Calculated properties

crystal & symmetry & functional & remark & enthalpy of formation [eV atom⁻¹] \\
\hline
AgCuIn4 & I422 & DFT (PBE) & doubtful: it includes the strain energy of another functional's geometry & 0.01 \\